First-principles data

According to RPBE//r²SCAN+rVV10, the reaction Cr(CH3)3* → Cr vacancy + Cr(CH3)3(g) at a top Cr atom (originally bonded to 5 F) on fivefold site of CrF3(01-12) (1.27 nm² cell) (remark: not checked against measurements; a state may be metastable; includes a rearrangement of the surface; its electronic state is in doubt) has a desorption energy of the volatile etch product of 0.42 eV.